First-principles data

Formula	Symmetry	Method	Result
ZnPt$_{3}$Sr$_{2}$As$_{4}$	P-4m2	DFT (r2SCAN)	ε$_{2}$ at 0.5 eV excluding the intraband (Drude) term 51; ε$_{2}$ at 0.75 eV excluding the intraband (Drude) term 32; ε$_{2}$ at 1 eV excluding the intraband (Drude) term 28; ε$_{2}$ at 1.25 eV excluding the intraband (Drude) term 24; ε$_{2}$ at 1.5 eV excluding the intraband (Drude) term 19; ε$_{2}$ at 2 eV excluding the intraband (Drude) term 9.2
Al$_{3}$Zn$_{4}$CuLa$_{2}$	P-4m2	DFT (r2SCAN)	⟨q$_{Bader}$⟩(La) 1.44 e; ⟨q$_{Bader}$⟩(Cu) -0.45 e; ⟨q$_{Bader}$⟩(Zn) -1.08 e; ⟨q$_{Bader}$⟩(Al) 0.63 e
Bi$_{2}$Sn$_{6}$Ru	P-62m	r2SCAN+rVV10	Drude plasma energy ħΩ_p 4.16 eV; Fermi-surface rms average of v$_{F}$ 5.98 ×10⁵ m/s; ρλ 18.1 ×10⁻¹⁶ Ω m²; minimum plasma frequency 3.71 eV; largest intraband plasma frequency 4.93 eV; ρ$_{0λ}$ along the best axis 11.8 ×10⁻¹⁶ Ω m²
Ga$_{2}$Zn$_{2}$Y	I4/mmm	DFT (r2SCAN)	elastic tensor component C$_{11}$ 160 GPa; elastic tensor component C$_{12}$ 42.1 GPa; elastic tensor component C$_{13}$ 57.1 GPa; elastic tensor component C$_{33}$ 159 GPa; elastic tensor component C$_{44}$ 63.4 GPa; elastic tensor component C$_{66}$ 51.6 GPa